FeCoF4 in Cmmm, -1.6% uniaxial strain along [010] by SCAN => maximum atom-resolved spin moment 3.694 μB
NaVO2S in P4/mmm, on the lattice of NaTaO2S by DFT (PBE) => maximum atom-resolved spin moment 0.000 μB